DFT results

Crystal; Symmetry; Theory; Result
BaMg4Ge2Si; #123; r²SCAN; "absorption of a small sphere in water (400 to 700 nm) 7.6 μm²/μm³; absorption of a small sphere in water (700 to 1350 nm) 1.5 μm²/μm³"
PdCu; #166; r²SCAN; "quadrupole coupling size (Cu) 9.20 MHz; highest NQR line (Cu) 4.60 MHz"
Li4CuP6O18; #1; r²SCAN+U; mean spins with what they induce (Cu) 1 μB
CsTiPo2; #15; r²SCAN+rVV10; formation energy -0.83 eV/atom